Simulation summary

| formula | symmetry | system | functional | remark | result |
|---|---|---|---|---|---|
| BaCaPdSi3 | Fmmm | - | r²SCAN | - | ⟨q$_{Bader}$⟩(Ba) 1.22 e; ⟨q$_{Bader}$⟩(Ca) 1.46 e; ⟨q$_{Bader}$⟩(Pd) -1.14 e; ⟨q$_{Bader}$⟩(Si) -0.51 e |
| Ru$_2$Se$_2$Y$_7$ | Imm2 | 99Ru Mössbauer spectrum | r²SCAN | - | Ru isomer shift δ (vs. Ru metal) 0.18 mm/s; Ru Mössbauer quadrupole coupling constant e²qQ -0.70 mm/s; EFG tensor eigenvalue V$_{zz}$ for Ru -9.04 ×10²¹ V/m²; EFG asymmetry (Ru) 0.65 |
| BrO$_{12}$P$_3$Pb$_5$ | P6$_3$/m | - | r²SCAN | - | effective mass of conduction electrons within the a–b plane 0.67 mₑ; electron m* (∥ c) 0.56 mₑ |
| AsCaPd | P$\bar{6}$m2 | - | r²SCAN | - | wavelength of the reflectance dip 710 nm; R at the reflectance dip 15 % |
| Mg$_5$Y$_2$ | Ibam | - | r²SCAN | - | ⟨q$_{Bader}$⟩(Y) 1.12 e; ⟨q$_{Bader}$⟩(Mg) -0.45 e |
| Sn4SbTeSe2 | P2/m | - | r2SCAN+rVV10 | - | real part of the relative permittivity at 633 nm -12; optical dielectric constant (imaginary part, 633 nm) 39 |
| BaCeCuSe$_2$Te | Cmcm | - | r2SCAN+rVV10 | - | shortest Cu–Se bond length 2.47 Å; shortest Cu–Te bond length 2.66 Å; shortest Ce–Se bond length 2.98 Å; shortest Ba–Se bond length 3.29 Å |
| B$_4$Ru$_4$Y | I4$_1$/acd | - | r²SCAN | - | shortest B–B bond length 1.80 Å; shortest Ru–B bond length 2.12 Å; shortest Y–Ru bond length 2.91 Å |
| Ge$_2$Na$_2$Se$_6$Zn | I4/mcm | - | r2SCAN+rVV10 | - | occupied Se 4p band center relative to the valence band maximum -2.00 eV |
| Ir$_4$La$_3$Mg$_4$ | Immm | - | r²SCAN | - | DOS at E$_F$ with SOC 0.40 per eV per atom; E$_{coh}$ with spin-orbit coupling 4.52 eV per atom |
| Na$_4$O$_9$Si$_3$Sr | R32 | - | r²SCAN | - | EFG tensor eigenvalue V$_{zz}$ for Sr -3.36 ×10²¹ V/m²; EFG asymmetry (Sr) 0.00; magnitude of the Sr quadrupole coupling constant 24.8 MHz; frequency of the uppermost Sr NQR line 4.13 MHz; EFG tensor eigenvalue V$_{zz}$ for Si -5.57 ×10²¹ V/m²; EFG asymmetry (Si) 0.55 |
| Ho$_2$Te$_5$ | Cmcm | - | r2SCAN+rVV10 | metallic, and in good metals electrons carry most of the heat | K/G 1.95; longitudinal sound velocity 3.33 km/s; sound velocity v$_T$ (shear mode) 1.84 km/s; average elastic wave velocity v$_m$ 2.05 km/s; Θ$_D$ 198 K; minimum phonon thermal conductivity 0.41 W/m-K |
| CoGa$_4$LaPd$_2$ | R$\bar{3}$m | - | r²SCAN | - | number of electrons in occupied 4d states per Pd atom 9.2; DOS-weighted average of E − E$_F$ over occupied Pd 4d states -3.76 eV; number of electrons in occupied 4s states per Ga atom 1.1; DOS-weighted average of E − E$_F$ over occupied Ga 4s states -6.85 eV; number of electrons in occupied 4p states per Ga atom 2.2; DOS-weighted average of E − E$_F$ over occupied Ga 4p states -3.47 eV |
| IrNpO$_6$Rb | Imma | - | HSE06 | - | calculated band gap 1.11 eV |
| ordered Ba$_{0.5}$Sr$_{1.5}$Pb | Pmc2$_1$ | - | r²SCAN | - | mean Bader basin volume V$_{Bader}$ of Ba 34.5 Å³; mean Bader basin volume V$_{Bader}$ of Sr 25.0 Å³; mean Bader basin volume V$_{Bader}$ of Pb 67.8 Å³ |
| Ba2PdBi6 | P-3m1 | - | r2SCAN+rVV10 | - | σ$_{abs}$/V for a small spherical nanoparticle in water at λ = 400–700 nm 19 μm²/μm³; σ$_{abs}$/V for a small spherical nanoparticle in water at λ = 700–1350 nm 4.1 μm²/μm³ |
| CaInIrSn | C2/m | - | r²SCAN | - | σ$_{abs}$/V for a small spherical nanoparticle in water at λ = 400–700 nm 19 μm²/μm³; σ$_{abs}$/V for a small spherical nanoparticle in water at λ = 700–1350 nm 6.4 μm²/μm³ |
| In$_5$MgSn$_4$ | P4/mmm | - | r²SCAN | - | real part of the relative permittivity at 633 nm -38; optical dielectric constant (imaginary part, 633 nm) 19 |
| AgMgPt$_2$ | I4/mmm | - | r²SCAN | - | real part of the relative permittivity at 633 nm -8.4; optical dielectric constant (imaginary part, 633 nm) 15 |
| C$_{12}$H$_{16}$Cl$_2$N$_4$O$_5$ | P$\bar{1}$ | - | r2SCAN+rVV10 | - | ⟨q$_{Bader}$⟩(C) 0.56 e; ⟨q$_{Bader}$⟩(H) 0.40 e; ⟨q$_{Bader}$⟩(O) -1.24 e; ⟨q$_{Bader}$⟩(N) -1.33 e; ⟨q$_{Bader}$⟩(Cl) -0.76 e |
| LiAg4F7 | P1 | - | r²SCAN | - | EFG tensor eigenvalue V$_{zz}$ for Li -0.111 ×10²¹ V/m²; EFG asymmetry (Li) 0.82; magnitude of the Li quadrupole coupling constant 0.108 MHz; frequency of the uppermost Li NQR line 0.060 MHz |
| Bi$_2$K$_3$PuS$_6$ | C2/m | - | r2SCAN+rVV10 | - | DOS effective mass m$_d$* of the conduction band 9.4 mₑ; effective conduction band density of states (300 K) 7.3e+20 per cm³; E(next same-spin CB) − E(lowest CB) 0.00 eV; effective hole mass for density of states calculations 21 mₑ; 300 K effective density of valence-band states N$_V$ 2.3e+21 per cm³; ΔE to next VB (same spin) 0.20 eV |
| C$_5$H$_{12}$ClNO | P2$_1$/c | - | r2SCAN+rVV10 | - | calculated minimum direct energy gap 4.77 eV |
| ordered Ca$_3$In$_{0.5}$Ga$_{0.5}$ | I4/mmm | - | r²SCAN | - | EFG tensor eigenvalue V$_{zz}$ for In -2.86 ×10²¹ V/m²; EFG asymmetry (In) 0.00; magnitude of the In quadrupole coupling constant 53.5 MHz; frequency of the uppermost In NQR line 8.91 MHz; EFG tensor eigenvalue V$_{zz}$ for Ga -2.22 ×10²¹ V/m²; EFG asymmetry (Ga) 0.00 |
| GaRu$_3$V$_2$ | P4/mmm | - | r²SCAN | - | mean Bader basin volume V$_{Bader}$ of V 9.1 Å³; mean Bader basin volume V$_{Bader}$ of Ru 17.0 Å³; mean Bader basin volume V$_{Bader}$ of Ga 11.2 Å³ |
| AlCa$_4$Mg$_3$ | P4/mmm | - | r²SCAN | - | imaginary dielectric function ε$_2$ (interband only) at 3 eV 6.3; imaginary dielectric function ε$_2$ (interband only) at 5 eV 2.3 |
| Rh$_7$Sb$_6$Y$_4$ | Im$\bar{3}$m | - | r²SCAN | - | shortest Rh–Sb bond length 2.70 Å; shortest Y–Rh bond length 3.09 Å |
| Sc5Ir4Al | P4/mmm | - | r²SCAN | - | colour parameter L* 77; CIELAB a* 3; b* 12; CIE 1976 a,b chroma 13 |
| V6SiC3 | P21/m | - | r²SCAN | - | real part of the relative permittivity at 633 nm -0.22; optical dielectric constant (imaginary part, 633 nm) 24 |
| C$_{16}$H$_{48}$Si$_8$ | P$\bar{1}$ | - | r2SCAN+rVV10 | - | volume per atom 9.8 Å³/atom |
| AuSn$_3$Sr$_2$Zn$_4$ | P$\bar{4}$m2 | - | r²SCAN | - | electronic DOS at the Fermi energy 0.27 per eV per atom |
| ScGaCr2O6 | R3 | - | r2SCAN+U | - | number of electrons in occupied 3d states per Sc atom 1.2; occupied Sc 3d band center relative to the valence band maximum -3.67 eV; number of electrons in occupied 4s states per Ga atom 0.5; occupied Ga 4s band center relative to the valence band maximum -6.32 eV; number of electrons in occupied 4p states per Ga atom 0.7; occupied Ga 4p band center relative to the valence band maximum -4.63 eV |